DFT results

amorphous SiO2 with a methylated surface, used as a model of SiOCH, having 2.8 Si-CH3 and 1.4 OH per square nanometer, tricarbonyl(trimethylenemethane)ruthenium adsorbed, 1.45 nm² supercell, gas pressure 10 Pa by transition-state theory on ωB97M-V//r2SCAN+rVV10 (remark: not checked against measurements; one patch of a glass that a learned potential made; the slab may have a lower form) => log10 of the equilibrium fractional coverage of the molecular (non-dissociated) precursor state at 250 °C, ignoring its reactions -8.2